{"compound": "NaTlZn2F6", "space_group": "Pmm2, No. 25", "method": "PBEsol", "remark": "without LO-TO splitting", "maximum zone-center phonon frequency (no LO-TO splitting) [cm⁻¹]": 470}